Simulation summary

Task: estimate the DFT (r2SCAN) result for the (20-21) Nb4SiC3 MAX phase surface.
Answer: surface energy σ 2.21 J m⁻²